When Al7CaLu7O24Pb (space group #1) is calculated with PBE0, the net magnetic moment μ is 0.00 Bohr magnetons per atom.
We ran r2SCAN meta-GGA on Cs2NaGdH6 (space group Fm-3m) and found that its density ρ is 3.74 g/cm^3 and its cohesive energy is 2.39 eV atom⁻¹.
When Ag3LuS6Sc2 (space group #157) is calculated with r2SCAN meta-GGA, the formation energy per atom is -1.45 eV atom⁻¹.
When CdS4Zn3 (space group #121) is calculated with r2SCAN+rVV10, the net magnetic moment μ is 0.00 Bohr magnetons per atom.
When AlPdSi (space group #216) is calculated with r2SCAN meta-GGA, the density ρ is 5.53 g/cm^3, the formation energy with respect to competing phases is 120 meV atom⁻¹, the cohesive energy is 4.62 eV atom⁻¹ and the Fermi-level density of states is 0.32 per eV per atom.
We ran r2SCAN meta-GGA on Al3GaO6 (space group #4) and found that its rigidity modulus is 148 GPa and its Young's modulus E is 371 GPa.
When FeAs2 (space group Pnnm) is calculated with the study of doping limits (r2SCAN, against HSE06's band edges), the E_pin(p-type) − E_VBM is 0.03 eV and the n-type doping limit below the conduction band minimum is -0.63 eV.
When the (112) facet of In2O4W (space group #5) is calculated with r2SCAN+rVV10 (remark: perhaps lowered by a distortion), the surface energy is 0.28 J/m^2.